First-principles data

Compound	Symmetry	Case	Theory	Remark	Result
4H-silicon carbide	-	pair made of a vanadium-for-Si substitution and a C vacancy defect, on the hexagonal site of C and the hexagonal site of Si, net spin 1 μB at charge 0 and 0 μB at charge -1	r2SCAN	the spin is unsure	mass-weighted displacement ΔQ between the charge states (0/-1) 1.33 amu^½ Å; largest displacement of an atom between the charge states (0/-1) 0.11 Å
monoclinic hafnium oxide	-	pair made of a Ca-for-Hf substitution and a W-for-Hf substitution (CaHf–WHf), charge 0	r2SCAN	such values missed their lab check, which had only other elements	initial-state Hf 4f binding-energy shift from the perfect crystal (one atom 4.4 Å from the defect's centre) -0.10 eV; initial-state Hf 4f binding-energy shift from the perfect crystal (one atom 4.5 Å from the defect's centre) -0.23 eV
Re cluster of 3 atoms on the Si(111) surface, each top Si site bearing a single CH<sub>3</sub>	-	lowest form found, unreacted with the surface	r2SCAN+rVV10	this method missed its lab check; rests on an intact structure that is metastable against reacting with the surface	binding energy per atom against isolated adatoms (positive if bound) 2.39 eV; energy to detach one atom as an isolated adatom 3.89 eV; energy per atom relative to the bulk metal 5.40 eV; binding energy per atom against free atoms (positive if bound) 2.56 eV
wurtzite gallium nitride	P6<sub>3</sub>mc, #186	pair made of a Zn-for-Ga substitution and a Ga vacancy defect (ZnGa–VGa), charge -1, spin 3/2, about C1 symmetry, nucleus: N with 2 Ga at 1.90 Å and 1 Zn at 1.97 Å, with the most spin	HSE06	-	isotropic ¹⁴N hyperfine coupling a 11.8 MHz; axial ¹⁴N hyperfine coupling b (A∥ = a + 2b) 12.6 MHz; quadrupole coupling eQVzz/h of ¹⁴N 4.42 MHz; field-gradient asymmetry η 0.29; net spin on the atom (in its Voronoi cell) 0.842 electrons; net s spin on the atom (in its PAW sphere) 0.023 electrons
HfZrO4	Pc	Sb on Hf's site, net spin 1 μB at charge -2 and 0 μB at charge -3, in a metastable form at charge -3	HSE06	one charge is never the lowest (negative U); the same atoms are lower as another defect	mass-weighted displacement ΔQ between the charge states (-2/-3) 5.88 amu^½ Å; largest displacement of an atom between the charge states (-2/-3) 0.44 Å
ligand-exchange pathway from WHCl<sub>5</sub> + SiH<sub>4</sub> to WH<sub>2</sub>Cl<sub>4</sub> + SiH<sub>3</sub>Cl in the gas phase	-	-	CCSD(T)//ωB97X-D3(BJ)	not checked against measurements	reaction enthalpy at 298 K -59.3 kJ/mol
gas-phase silylation Co(acac)2 + Si2H6 → Co(SiH3)(acac) + SiH3OC(CH3)(CHC(CH3)(O))	-	acac: acetylacetonate	r2SCAN-D4//ωB97X-D3(BJ)	not checked against measurements	reaction enthalpy at 298 K 135.6 kJ/mol
h-BN	P63/mmc	Si on B's site, at the measured lattice, charge 0, spin 1/2, about C3v symmetry, nucleus: B with 3 N at 1.45 Å, 3.28 Å from the atom with the most spin, mean of 3 alike	DD-PBE0 on HSE06 geometries	-	isotropic ¹¹B hyperfine coupling a -1.27 MHz; axial ¹¹B hyperfine coupling b (A∥ = a + 2b) 1.00 MHz; quadrupole coupling eQVzz/h of ¹¹B 3.75 MHz; net spin on the atom (in its Voronoi cell) 0.013 electrons
amorphous InGaZnO4 (cooled at 3 K/ps)	-	O atom (neighbours Ga at 1.81 Å (which has 4 O), Ga at 1.82 Å (4 O), Zn at 2.01 Å (5 O)), defect-free, quenched sample 6, 1 eV broadening, energy scale calibrated to ZnO's measured peak	r2SCAN with half a core hole	not checked against measurements; a learned potential made the glass	peak cross-section of the O K-edge absorption (1st of 2 peaks) 1.22 Mb; peak cross-section of the O K-edge absorption (2nd of 2 peaks) 0.64 Mb
amorphous In-Ga-Zn oxide (In:Ga:Zn = 5:1:6)	-	O atom (neighbours Zn at 1.94 Å (which has 3 O), Zn at 1.98 Å (4 O), Zn at 1.98 Å (4 O), In at 2.16 Å (5 O); 3.17 Å from the defect) at an O vacancy (charge +2; the missing O was bonded to 1 In and 2 Zn; nearest metals In at 2.2 Å, Zn at 2.7 Å, Zn at 2.8 Å, Zn at 2.8 Å and Zn at 3.0 Å), 1 eV broadening, energy scale calibrated to ZnO's measured peak	LAK with a full core hole on r2SCAN geometries	not checked against measurements; a learned potential made the glass; includes a lasting rearrangement of the glass	peak cross-section of the O K-edge absorption (1st of 2 peaks) 0.94 Mb; peak cross-section of the O K-edge absorption (2nd of 2 peaks) 0.46 Mb
cubic lanthanum oxide	Ia-3, #206	Pd in an interstitial position (Pd<sub>i</sub>)	r2SCAN with HSE06 band edges	a lower state may be missing; such peaks were too low in GaN	emission peak if radiative (electron capture at charge +2) 1.35 eV
Si–H bond cleavage in SiH(SiH<sub>3</sub>)(OH)-H (Si cluster model) by H2O in aqueous solution	-	3 further explicit waters, in pure water, associative path	DLPNO-CCSD(T)/CBS//B3LYP-D4 plus ωB97M-V/SMD solvation	this method missed its lab check	Gibbs energy of the reactant complex relative to the separated reactants (25 °C) 18.2 kJ/mol; Gibbs energy of the intermediate relative to the separated reactants (adduct, 25 °C) 105.2 kJ/mol; Gibbs energy of the second transition state relative to the separated reactants (Si-H breaks and H transfer, 25 °C) 114.7 kJ/mol; Gibbs energy of the product complex relative to the separated reactants (25 °C) -69.7 kJ/mol
the gas-phase dissociative electron attachment e⁻ + Mn(EtCp)(OH) → Mn(OH)⁻ + EtCp	-	-	B2GP-PLYP-D3(BJ)//ωB97X-D3(BJ)	not checked against measurements	thermochemical threshold energy at 0 K 2.30 eV
bare Co(0001) slab	-	surface Co atom (bonded to 9 Co, and to Cl of the adsorbate; level with the adsorbate-free surface's top heavy atom; one of 11 alike) beside reacted SnCl4 (split into Sn (on Co) and 4 × Cl (on Co)), coverage 1.19 per nm²	RPBE ΔSCF on r2SCAN+rVV10 geometries	its lab check passed, but had no case like this; other products may be lower; about the mean of a spin-split line	core-level Co 2p3/2 binding-energy shift (relative to the substrate's own line) -0.21 eV
NH<sub>2</sub>/H-terminated AlN(10-10) (one NH<sub>2</sub> on each top-layer Al, one H on each top-layer N)	-	surface N atom (bonded to H and Al, and to Sn of the adsorbate; accepting an H bond from N; level with the adsorbate-free surface's top heavy atom) beside the adsorbed product of the step N-H* + Sn(NMe2)4 → N-Sn(NMe2)3* + HNMe2, coverage 1.08 per nm²	r2SCAN on r2SCAN+rVV10 geometries	the product may have lower forms	Bader charge of N (ground state) -1.70 e; Bader charge of N (with the core hole, counting its charge) -1.41 e
Mg-doped InAlP<sub>2</sub> (P-4m2, 6.25% of In sites substituted, 6.8×10²⁰ cm⁻³)	-	ordered alloy, periodic array of neutral dopants, at the undoped r2SCAN lattice, no spin-orbit coupling	r2SCAN	not checked against measurements	dopant scattering potential for holes (rms matrix element times cell volume, between states 0.55 Å⁻¹ apart and 0.19 eV from the band edge) 31 eV Å³
OH⁻ attack on cluster-modeled low-k organosilicate (Si(OH)<sub>3</sub>-CH<sub>3</sub>) in water with Si-C bond rupture	-	no further explicit waters, etchant at 1 mol/L, associative path	LC-ωPBE-D3(BJ)/SMD//B3LYP-D4	this method missed its lab check; the change with temperature is unreliable; B3LYP-D4 and ωB97M-V disagree, so the saddle may be misplaced; with so few waters the barrier may be far off	log10 of the Eyring rate per bond in s⁻¹ (80 °C, 1 mol/L of etchant) -5.5
vacant O site near the interface of orthorhombic-phase Hf<sub>0.5</sub>Zr<sub>0.5</sub>O<sub>2</sub>(100) on amorphous Al<sub>2</sub>O<sub>3</sub>	-	3.9 Å into the amorphous Al2O3 from interface 2, at a site bonded to 3 Al	TASK	one site in one model; a metastable level in HSE06; a nearby site is lower; a lower state of another sort isn't counted; includes a wider rearrangement of the stack; not converged with the cell's size; a lower structure may be missing; the same calculation in HSE06 missed its lab check	transition level above valence band of orthorhombic Hf0.5Zr0.5O2 (+2/+1) 4.26 eV
rutile tin dioxide	P4<sub>2</sub>/mnm, #136	Pd-for-Sn substitution (PdSn), charge +1, spin 1/2, about C2v symmetry, nucleus: Sn with 6 O at 2.06 to 2.07 Å, 3.71 Å from the atom with the most spin, mean of 2 alike	PBEsol on HSE06 geometries	the isotropic part lacks core polarization	isotropic ¹¹⁹Sn hyperfine coupling a 16.4 MHz; axial ¹¹⁹Sn hyperfine coupling b (A∥ = a + 2b) -0.32 MHz
reaction Al(CH3)2Cl* → Al(CH3)2* + Cl* on Al/Sc-terminated Al3Sc(111) precovered with 2.5 (MeCp) per nm²	-	2.03 nm² cell	r2SCAN+rVV10//rev-vdW-DF2	the same calculation in rev-vdW-DF2 missed its lab check on clean surfaces' barriers; the surface itself rearranges; the layer rearranges into a higher form than its reference, and a lower one may exist; may include a further rebuilding of the surface	activation barrier from the adsorbed reactant 0.31 eV; energy of the transition state relative to the gas-phase reactant -0.73 eV
a P vacancy near the interface of Al2O3 on In-terminated InP(001)	-	7.9 Å into the InP from interface 2, the lower cation-terminated (001) face of InP against Al2O3, at a site bonded to 4 In	HSE06	one site in one model; a metastable level; this method missed its lab check; includes rebonding	vertical level above valence band of InP (charge 0 to -1) 1.56 eV; relaxation energy after the vertical transition (charge 0 to -1) 0.64 eV; vertical level above valence band of InP (charge -1 to 0) 0.48 eV; relaxation energy after the vertical transition (charge -1 to 0) 0.44 eV; mass-weighted displacement ΔQ between the charge states (0/-1) 11.8 amu^½ Å
amorphous In-Ga oxide (In:Ga = 1:5)	-	O atom (of a hydroxyl; neighbours Ga at 1.95 Å (which has 5 O), In at 2.20 Å (6 O); H at 0.969 Å; 0.97 Å from the defect) at interstitial H (charge -1; as a hydroxyl; nearest metals Ga at 2.5 Å, In at 2.7 Å, Ga at 2.7 Å, Ga at 2.9 Å and Ga at 2.9 Å)	r2SCAN ΔSCF	a learned potential made the glass; metals trap two of the electrons, and in HSE06 such forms are almost never as stable as charge +1; without the cell's charged background, about 0.2 eV higher per unit of positive charge	core-level O 1s binding-energy shift (relative to its element's mean in the defect-free film) 0.79 eV
corundum (alumina)	-	La-for-Al substitution (LaAl), net spin 1 μB at charge +1 and 0 μB at charge 0	HISS	-	mass-weighted displacement ΔQ between the charge states (+1/0) 2.19 amu^½ Å; largest displacement of an atom between the charge states (+1/0) 0.21 Å
grain boundary diffusion of Cl in bcc W along the Σ3(112)[1-10] symmetric tilt boundary	-	-	r2SCAN	this method missed its lab check; may depend on the cell's width	migration barrier of the pair of substitutional Cl and a vacancy on W sites (along [1-10]) 3.07 eV